La3Bi5O12 (space group I-43m) / DFT-HSE06 / calculated Eg 3.9 eV
CsKWF6 (space group P-31c) / r²SCAN+U / principal EFG component Vzz at the Cs site -0.44 ×10²¹ V/m² / EFG asymmetry (Cs) 0.00 / absolute value of eQV_zz/h at the cesium nucleus 0.037 MHz / highest NQR transition frequency for Cs 0.008 MHz / principal EFG component Vzz at the K site 1.83 ×10²¹ V/m² / EFG asymmetry (K) 0.00
NSnSr2Zn (space group P21/m) / r²SCAN+rVV10 / Sr 4d partial density of states at the Fermi level per eV per Sr atom 0.25 / Zn 3d partial density of states at the Fermi level per eV per Zn atom 0.024 / Sn 5s partial density of states at the Fermi level per eV per Sn atom 0.014 / Sn 5p partial density of states at the Fermi level per eV per Sn atom 1.27 / N 2p partial density of states at the Fermi level per eV per N atom 0.16
Li3MnTi2Se6 (space group P-1) / DFT-r2SCAN / ⟨V_Bader⟩(Li) 3.8 Å^3 / ⟨V_Bader⟩(Mn) 11.9 Å^3 / ⟨V_Bader⟩(Ti) 10.2 Å^3 / ⟨V_Bader⟩(Se) 31.3 Å^3
PdAgAu4 (space group P-1) / DFT-r2SCAN / N(EF) with SOC 0.30 per eV per atom
CaGeSe2 (space group Pmn21) / r²SCAN+rVV10 / energy above the convex hull 63 meV per atom / cohesive energy per atom 4.15 eV/atom / crystallographic density Dx 4.58 g/cm^3
C18H16Cl2 (space group P-1) / r²SCAN+rVV10 / energy separation ΔE to the next valence band 0.34 eV
Al3Pd2Y2 (space group C2/m) / DFT-r2SCAN / hyperbolic bandwidth 0.00 eV / average interband contribution to Im(ε) in the 800–2500 nm range 40
CsRbReS4 (space group P21/m) / r²SCAN+rVV10 / ⟨V_Bader⟩(Cs) 37.0 Å^3 / ⟨V_Bader⟩(Rb) 26.7 Å^3 / ⟨V_Bader⟩(Re) 16.8 Å^3 / ⟨V_Bader⟩(S) 33.5 Å^3
C10H14B2Cl4CuN2O4 (space group P-1) / r²SCAN+rVV10 / principal EFG component Vzz at the Cu site -13.1 ×10²¹ V/m² / EFG asymmetry (Cu) 0.12 / absolute value of eQV_zz/h at the copper nucleus 69.9 MHz / highest NQR transition frequency for Cu 35.0 MHz
MgGa2TeS6 (space group C2/c) / DFT-r2SCAN / number of electrons in occupied 4s states per Ga atom 0.9 / VBM-referenced center of mass of the occupied Ga 4s partial DOS -7.82 eV / number of electrons in occupied 4p states per Ga atom 1.7 / number of electrons in occupied 5s states per Te atom 1.9 / VBM-referenced center of mass of the occupied Te 5s partial DOS -11.52 eV / number of electrons in occupied 5p states per Te atom 3.0
SbTe2Ti2 (space group R-3m) / DFT-HSE06 / magnitude of the largest Ti magnetic moment within atomic spheres 0.53 Bohr magnetons
BaLu2Se4 (space group Pnma) / r²SCAN+rVV10 / electron effective mass m* 0.44 m₀
Ba3IrNaO9Ru (space group P63mc) / DFT-r2SCAN / calculated smallest direct gap 0.65 eV / bandgap calculated with spin–orbit coupling (SOC) 0.59 eV
NaMgIrO4 (space group Imma) / DFT-r2SCAN / E_coh (SOC) 4.61 eV/atom
Ba3MnO9Ru2 (space group P-3m1) / DFT-HSE06 / calculated Eg 1.9 eV